First-principles data

cubic germanium nitride (Ge3N4) in I-43d, substitutional C on the N site, 1-in-16 replacement by GGA-PBE (remark: doubtful: it includes the strain energy of another functional's geometry) => ΔE_sub 2.08 eV
α-quartz germanium dioxide, substitutional F on the O site, 1-in-18 replacement by PBE+D3 (remark: doubtful: it includes the strain energy of another functional's geometry) => ΔE_sub 0.93 eV